Computed values

La2Au3ZnGa4 [P-4m2] by r²SCAN => mean Bader basin volume V_Bader of La 22.5 Å³, mean Bader basin volume V_Bader of Au 25.7 Å³, mean Bader basin volume V_Bader of Zn 17.1 Å³, mean Bader basin volume V_Bader of Ga 16.6 Å³
Ti2NiPdGe2 [Pm] by r²SCAN => Bader partial charge averaged over Ti sites 1.49 e, Bader partial charge averaged over Ni sites -0.92 e, Bader partial charge averaged over Pd sites -1.23 e, Bader partial charge averaged over Ge sites -0.41 e
Sc4Ni2RuGa [R-3m] by r²SCAN => logarithmic derivative of the magnetic moment with respect to volume 5.83, modulus of hydrostatic compression 112 GPa
Ho3AlC [Pm-3m] by r²SCAN => opaque-surface solar absorptance α_sol 54 %, VLT (10 nm film) 25 %, avg. Im ε_inter for λ from 800 to 2500 nm 18